Calculated properties

The band of the O-H stretch of OH bonded to Ta (one mode per cell) at the reacting site after the step Ta-O-H* + HfCl4 → Ta-O-HfCl3* + HCl (earlier: TaCl5 binds at O-H and loses Cl as HCl, then H2O replaces the grafted group's Cl with OH, releasing HCl (four times)) on Q³ α-cristobalite SiO2(101) surface (4.9 SiOH nm⁻²) (1.6 nm² cell) was studied in rev-vdW-DF2 (remark: not checked against measurements; the product may have lower forms), where its infrared intensity (per cell, field normal to the surface) equals 26 km/mol.